{"compound": "D022 TaAl3", "space_group": "I4/mmm", "system": "Sc substituting for Ta, 1 in 9", "method": "optB88-vdW", "electronic DOS in a window of about ±0.4 eV centered on the Fermi energy [states/eV per atom]": 0.224}
{"compound": "tetragonal YbBi2O4I", "space_group": "P4/mmm", "method": "TM", "electronic DOS in a window of about ±0.4 eV centered on the Fermi energy [states/eV per atom]": 0.568}
{"compound": "Pt2NiAgCu8", "space_group": "P2/m", "system": "neutral Cu vacancy (site 5 of 5), 24-atom cell", "method": "r2SCAN+SOC", "electronic DOS in a window of about ±0.4 eV centered on the Fermi energy [states/eV per atom]": 0.575}
{"compound": "cubic Cu4CdSn3Bi4", "space_group": "P-43m", "method": "DFT-PBEsol", "electronic DOS in a window of about ±0.4 eV centered on the Fermi energy [states/eV per atom]": 0.399}